First-principles data

C₂H₂_ad → 2 CH_ad on Mo(321) | r²SCAN+rVV10//rev-vdW-DF2 (remark: the same calculation in rev-vdW-DF2 missed its lab check) | activation barrier from the adsorbed reactant: 1.37 eV | energy of the transition state relative to the gas-phase reactant: -2.80 eV
dissociative electron ionisation of an isolated BCl₃ molecule into BCl₂⁺, atomic chlorine and 2 outgoing electrons | r²SCAN-D4//ωB97X-D3(BJ) (remark: not checked against measurements) | thermochemical threshold energy at 0 K: 12.42 eV
amorphous Al2O3 with 7.2 OH per nm², reaction Hacac → acac* + H* (by O-H scission; Hacac = acetylacetone (enol)), 1.11 nm² cell, gas at 10 Pa | transition-state theory on HSE06-D3(BJ)//r²SCAN+rVV10 (remark: r2SCAN+rVV10 missed its lab check on sticking probabilities; a lower path may exist; one patch of a glass that a learned potential made; the slab has a lower form; with estimated vibrations) | log10 of the rate constant of the reaction from the adsorbed state in s⁻¹ (250 °C): 2.7
tetragonal tantalum phosphide (I4₁md), unsupported nanowire of diameter 0.41 nm with its axis along [110], made, longitudinal transport at 300 K, one 4-atom Ta₂P₂ unit per period | RPBE on rescaled r²SCAN geometries (remark: not checked against measurements) | ballistic conductance: 2.00 G₀ | ballistic conductance per cross-sectional area: 1.14 ×10¹⁵ S/m² | ratio to the bulk's ballistic conductance per area: 21.3 | ratio to the bulk's conductivity (at the same constant relaxation time): 30.5 | share of the ballistic conductance in the better-conducting spin channel: 50 %
a-InGaZnO₄ obtained at a quenching rate of 3 K ps⁻¹, Zn atom (bonded to 4 O at 1.88 to 2.10 Å), melt-quench model no. 4, without defects | LAK on r²SCAN geometries (remark: such values missed their lab check; a learned potential made the glass) | quadrupole coupling C_Q of ⁶⁷Zn: 35.5 MHz
wurtzite cadmium selenide (P6₃mc), C-for-Se substitution | HSE06 | emission width at 300 K (electron capture at charge 0): 0.37 eV
Ruddlesden-Popper Sr₃Ti₂O₇ in which La occupies 1 of the Sr sites and Al occupies 1 of the Ti sites in each 2-formula-unit cell, lowest arrangement found, stress-free, space group Pm, the ideal Ruddlesden-Popper cell's axes a ≤ b, single domain at 0 K and fixed strain | LDA (remark: the same calculation in r2SCAN+rVV10 missed its lab check; functionals disagree on whether it's polar; its symmetry isn't settled) | permittivity between fields of ±1 MV/cm (along b): 63.5 | polarization induced by 1 MV/cm (along b, in the stiffer sense): 5.43 μC/cm² | energy density stored at 1 MV/cm (along b, in the stiffer sense): 2.49 J/cm³ | polarization induced by 1 MV/cm (along b, in the softer sense): 5.63 μC/cm² | energy density stored at 1 MV/cm (along b, in the softer sense): 2.57 J/cm³
amorphous SiO2 with 4.1 OH per nm², etch step (*O)SiF3 + HF(g) → *OH + SiF4(g) (HF breaking the last Si-O back bond, with a neighbouring group of the surface as the proton's relay; once the site has reacted with 2 HF), at a site where one Si atom starts bonded to F at 1.56, F at 1.57, F at 1.57, O at 1.60 Å, 1.45 nm² cell | r²SCAN+rVV10 (remark: not checked against measurements; one patch of a glass that a learned potential made; one site of one small amorphous model; the surface is metastable, as it has a lower form) | adsorption energy before reaction (negative if bound): -0.65 eV | reaction energy (from the separated reactants to the separated products): -0.21 eV | reaction energy (from the separated reactants to the adsorbed products, before desorption): -0.56 eV | desorption energy of the gaseous product: 0.35 eV